## aqueous H3PO4/H3O⁺ scission of the Si-O bond of Si(OH)2-O within the cyclic cluster Si(OH)2O(SiH2O)4, a SiO2 model, 3 further explicit waters, etchant at 1 mol/L, its parts already together, associative path
PBE0-D3(BJ)/SMD//B3LYP-D4 results
remark: this method missed its lab check; the change with temperature is unreliable
log10 of the Eyring rate per bond in s⁻¹ (80 °C, 1 mol/L of preassociated etchant): 1.3
log10 of the Eyring rate per bond in s⁻¹ (160 °C, 1 mol/L of preassociated etchant): 1.2

## cleavage of the Si–O bond by aqueous F⁻ in the Si(OSiH3)F2-OSiH3 cluster model of SiO2, 6 further explicit waters, etchant at 1 mol/L, associative path
ωB97M-V/C-PCM//B3LYP-D4 results
remark: this method missed its lab check; the change with temperature is unreliable
log10 of the Eyring rate per bond in s⁻¹ (80 °C, 1 mol/L of etchant): 5.4

## the aqueous cleavage of the Mo-O bond of MoO2(OH)-OMoO2OH (a cluster model of MoO3) by water, 6 further explicit waters, in pure water, hydrolysis
LC-ωPBE-D3(BJ)/SMD//B3LYP-D4 results
remark: this method missed its lab check; the change with temperature is unreliable; the metal has fewer neighbors than in many solids, so may react far more easily than its film; the metal may hold too few waters; ωB97M-V's barriers on metals are below measured ones; forms with a further bridge, which can be much lower, were left out
log10 of the Eyring rate per bond in s⁻¹ (80 °C, in pure water): 4.7
log10 of the Eyring rate per bond in s⁻¹ (160 °C, in pure water): 6.1

## aqueous oxidation of the Si-Si bond of SiH(NH2)2-SiH3 (a cluster model of silicon-rich nitride) by peracetic acid, 3 further explicit waters, etchant at 1 mol/L, multistep oxidation
ωB97M-V/C-PCM//B3LYP-D4 results
remark: this method missed its lab check; the change with temperature is unreliable
log10 of the Eyring rate per bond in s⁻¹ (80 °C, 1 mol/L of etchant): 5.1

## Ge-H bond breaking of Ge(SiH3)3-H, modeling SiGe, by water with the help of NH3 in aqueous medium, 3 further explicit waters, etchant at 1 mol/L, direct path with no adduct
ωB97M-V/C-PCM//B3LYP-D4 results
remark: this method missed its lab check; the change with temperature is unreliable; ωB97M-V's barriers for Ge and SiGe are far above those from measured etch rates
log10 of the Eyring rate per bond in s⁻¹ (80 °C, 1 mol/L of etchant): -11.6

## aqueous reaction of water with the SiGe model cluster Si(GeH3)(SiH3)(OH)-GeH3 that breaks the Si–Ge bond, 3 further explicit waters, in pure water, direct path with no adduct
PBE0-D3(BJ)/SMD//B3LYP-D4 results
remark: this method missed its lab check; the change with temperature is unreliable; ωB97M-V's barriers for Ge and SiGe are far above those from measured etch rates
log10 of the Eyring rate per bond in s⁻¹ (80 °C, in pure water): -1.0
log10 of the Eyring rate per bond in s⁻¹ (160 °C, in pure water): -0.1

## the aqueous cleavage of the Si-O bond of Si(CH3)(OH)2-OSi(OH)3 (a cluster model of a low-k organosilicate) by H2PO4⁻, 3 further explicit waters, etchant at 1 mol/L, associative path
ωB97M-V/C-PCM//B3LYP-D4 results
remark: this method missed its lab check; the change with temperature is unreliable
log10 of the Eyring rate per bond in s⁻¹ (80 °C, 1 mol/L of etchant): -0.6
log10 of the Eyring rate per bond in s⁻¹ (160 °C, 1 mol/L of etchant): 1.0

## the aqueous cleavage of the Si-Cl bond of Si(SiH3)3-Cl (a cluster model of silicon after a halogen's etch) by HF2⁻, 3 further explicit waters, etchant at 1 mol/L, associative path
LC-ωPBE-D3(BJ)/SMD//B3LYP-D4 results
remark: this method missed its lab check; the change with temperature is unreliable
log10 of the Eyring rate per bond in s⁻¹ (80 °C, 1 mol/L of etchant): 7.1

## aqueous reaction in which ClO⁻ oxidizes the silicon–silicon bond of SiHF-Si on an edge of the hydrogen-capped ten-silicon cage representing the silicon (100) face, 3 further explicit waters, etchant at 1 mol/L, multistep oxidation
PBE0-D3(BJ)/SMD//B3LYP-D4 results
remark: this method missed its lab check; the change with temperature is unreliable; only the oxidant's O transfer was searched, and its Cl transfer may be much faster
log10 of the Eyring rate per bond in s⁻¹ (80 °C, 1 mol/L of etchant): 4.5

## the aqueous cleavage of the Si-O bond of Si(OH)F2-OH by HF2⁻ with NH4⁺, 3 further explicit waters, etchant at 1 mol/L, its parts already together, associative path
LC-ωPBE-D3(BJ)/SMD//B3LYP-D4 results
remark: this method missed its lab check; the change with temperature is unreliable
log10 of the Eyring rate per bond in s⁻¹ (80 °C, 1 mol/L of preassociated etchant): 6.3

## wet-etch step in which HF and H3O⁺ in water jointly break the Si-N bond of the SiBN cluster model SiF3-NHBH2, 3 further explicit waters, etchant at 1 mol/L, its parts already together, associative path
ωB97M-V/C-PCM//B3LYP-D4 results
remark: this method missed its lab check; the change with temperature is unreliable; ωB97M-V's Si-N barriers are far below those from measured etch rates
log10 of the Eyring rate per bond in s⁻¹ (80 °C, 1 mol/L of preassociated etchant): 0.1

## wet-etch reaction in which aqueous NH2O⁻ breaks the Ge-Ge bond of germanium modeled as a Ge(GeH3)2(OH)-GeH3 cluster, 3 further explicit waters, etchant at 1 mol/L, associative path
r2SCAN-D4/SMD//B3LYP-D4 results
remark: this method missed its lab check; the change with temperature is unreliable; ωB97M-V's barriers for Ge and SiGe are far above those from measured etch rates
log10 of the Eyring rate per bond in s⁻¹ (80 °C, 1 mol/L of etchant): 1.6

## cleavage of the In–O bond by aqueous F⁻ in the InCl2(H2O)-OIn(OH)2(H2O) cluster model of In2O3, 3 further explicit waters, etchant at 1 mol/L, a path on which the metal first binds the new group
PBE0-D3(BJ)/SMD//B3LYP-D4 results
remark: this method missed its lab check; the change with temperature is unreliable; the metal has fewer neighbors than in many solids, so may react far more easily than its film; the metal may hold too few waters; ωB97M-V's barriers on metals are below measured ones; forms with a further bridge, which can be much lower, were left out
log10 of the Eyring rate per bond in s⁻¹ (80 °C, 1 mol/L of etchant): 7.4

## aqueous cleavage of the Si-H bond of Si(OH)-H on an edge of a ten-atom cage cut from silicon and capped with H, as on a (100) face (a cluster model of silicon) by OH⁻ with N(CH3)4⁺, 3 further explicit waters, etchant at 1 mol/L, its parts already together, associative path
ωB97M-V/C-PCM//B3LYP-D4 results
remark: this method missed its lab check; the change with temperature is unreliable
log10 of the Eyring rate per bond in s⁻¹ (80 °C, 1 mol/L of preassociated etchant): 5.4

## Si–O bond cleavage in the silicon oxynitride cluster model Si(NH2)(OH)2-OSiH3 by H2PO4⁻ in aqueous solution, 3 further explicit waters, etchant at 1 mol/L, associative path
ωB97M-V/C-PCM//B3LYP-D4 results
remark: this method missed its lab check; the change with temperature is unreliable; probably overstates the barrier, as another protonated group would leave first
log10 of the Eyring rate per bond in s⁻¹ (80 °C, 1 mol/L of etchant): 1.2
log10 of the Eyring rate per bond in s⁻¹ (160 °C, 1 mol/L of etchant): 3.3

## HF-induced B–O bond rupture in aqueous solution for the borosilicate glass model B(OH)2-OSi(OH)3, 4 further explicit waters, etchant at 1 mol/L, associative path
r2SCAN-D4/SMD//B3LYP-D4 results
remark: this method missed its lab check; the change with temperature is unreliable
log10 of the Eyring rate per bond in s⁻¹ (80 °C, 1 mol/L of etchant): 5.3